Simulation summary

We ran PBEsol on AlGa3InP5 (space group #44) and found that its directional harmonic mean hole mass ⟨1/m_h*⟩⁻¹ is 0.232 m_e, its polycrystalline shear modulus in the Voigt-Reuss-Hill approximation is 45.92 GPa, its Hill-averaged Young's modulus is 115.9 GPa, its isotropic Poisson ratio (VRH) is 0.262 and its empirical-model Hv is 6.933 GPa.
We ran vdW-DF2 on PtSe6Ti3 (space group #148) (remark: doubtful: the average over energy may be far from the value at the Fermi level itself, and can even change the other way) and found that its average DOS within approximately ±0.4 eV of the Fermi level is 0.584 states/eV per atom.